DFT results

Be5Te3Se2 [I-4m2] / r2SCAN meta-GGA / principal EFG component V_zz at the Se site -4.12 ×10²¹ V/m² / EFG asymmetry (Se) 0.15
Co2 Fe1 La2 [Immm, No. 71] / r2SCAN meta-GGA / principal EFG component V_zz at the Co site -2.30 ×10²¹ V/m² / EFG asymmetry (Co) 0.12 / unsigned quadrupole coupling constant (QCC) of Co 23.4 MHz / maximum cobalt nuclear quadrupole resonance (NQR) frequency 5.00 MHz
Au1 Nb1 Ti2 [P4/mmm, No. 123] / r2SCAN meta-GGA / principal EFG component V_zz at the Ti site 1.86 ×10²¹ V/m² / EFG asymmetry (Ti) 0.00 / unsigned quadrupole coupling constant (QCC) of Ti 11.1 MHz / maximum titanium nuclear quadrupole resonance (NQR) frequency 2.39 MHz / principal EFG component V_zz at the Nb site 8.89 ×10²¹ V/m² / EFG asymmetry (Nb) 0.00
Bi1 K2 La1 Te4 [P2/m, No. 10] / r²SCAN+rVV10 / principal EFG component V_zz at the La site 2.26 ×10²¹ V/m² / EFG asymmetry (La) 0.34 / unsigned quadrupole coupling constant (QCC) of La 11.2 MHz / maximum lanthanum nuclear quadrupole resonance (NQR) frequency 2.38 MHz / principal EFG component V_zz at the Bi site 6.15 ×10²¹ V/m² / EFG asymmetry (Bi) 0.67
Cu3BrF4 [P-1] / r²SCAN+U / principal EFG component V_zz at the Br site -11.4 ×10²¹ V/m² / EFG asymmetry (Br) 0.83 / unsigned quadrupole coupling constant (QCC) of Br 84.8 MHz / maximum bromine nuclear quadrupole resonance (NQR) frequency 47.0 MHz
Cr2 In1 Mn1 O6 [P1, No. 1] / r²SCAN+U / principal EFG component V_zz at the Mn site -6.13 ×10²¹ V/m² / EFG asymmetry (Mn) 0.28 / unsigned quadrupole coupling constant (QCC) of Mn 48.9 MHz / maximum manganese nuclear quadrupole resonance (NQR) frequency 14.5 MHz / principal EFG component V_zz at the In site 8.31 ×10²¹ V/m² / EFG asymmetry (In) 0.94
C1 Hf3 Rh1 [Cmcm, No. 63] / r2SCAN meta-GGA / principal EFG component V_zz at the Rh site 9.07 ×10²¹ V/m² / EFG asymmetry (Rh) 0.40 / principal EFG component V_zz at the C site 0.27 ×10²¹ V/m² / EFG asymmetry (C) 0.68
CsTlUBr6 [P-31c] / r²SCAN+U / principal EFG component V_zz at the Cs site 0.98 ×10²¹ V/m² / EFG asymmetry (Cs) 0.00 / unsigned quadrupole coupling constant (QCC) of Cs 0.082 MHz / maximum cesium nuclear quadrupole resonance (NQR) frequency 0.017 MHz / principal EFG component V_zz at the Tl site 4.14 ×10²¹ V/m² / EFG asymmetry (Tl) 0.00